According to B3LYP-D4/C-PCM, the 2nd intermediate in Ga-N cleavage with HF₂⁻(aq) as the etching species and the Ga(OH)₂(H₂O)-NHGa(OH)₂(H₂O) cluster standing in for GaN (3 further explicit waters, etchant at 1 mol/L, a path on which the metal first binds the new group; at this point: with the bond whole and a new group other than water on the metal) has a distance between the central Ga and the leaving N of 1.958 Å. At the rev-vdW-DF2 level, N/Ti-terminated TiN(100) with adsorbed TiNI₃ shows a d(Ti_ads–N_surf), shortest of 2.01 Å, a nearest-neighbor distance from adsorbate Ti to surface Ti of 2.77 Å, a d(I_ads–Ti_surf), shortest of 2.89 Å, a d(N_ads–Ti_surf), shortest of 1.84 Å, a max. Ti-I bond length (adsorbate) of 2.98 Å and a Ti–N bond length in the adsorbate of 1.75 Å. At the r2SCAN-D4//ωB97X-D3(BJ) level, a ligand-exchange intermediate for Rh(CH₂CHCH₂)₃(g) + Al(CH₃)₂Cl(g) → Rh(CH₂CHCH₂)₂Cl(g) + Al(CH₂CHCH₂)(CH₃)₂(g) (singlet, with both the reactant and the product bonds) (remark: not checked against measurements) shows a ΔH_298 with respect to the isolated reactants of -45.4 kJ mol⁻¹. According to DFT-r2SCAN, an In dopant on an Al site (InAl) in ScAl₇N₈ in No. 8 (atomically ordered alloy, substitution at the 2a Wyckoff site, 4 neighbouring N atoms, average site–N distance 1.91 Å) has a nearest-neighbour In–N distance, charge state 0 of 2.08 Å, an In displacement from the ideal lattice site, charge state 0 of 0.03 Å, a nearest-neighbour In–N distance, charge state -1 of 2.14 Å, an In displacement from the ideal lattice site, charge state -1 of 0.18 Å, a nearest-neighbour In–N distance, charge state -2 of 2.20 Å and an In displacement from the ideal lattice site, charge state -2 of 0.17 Å.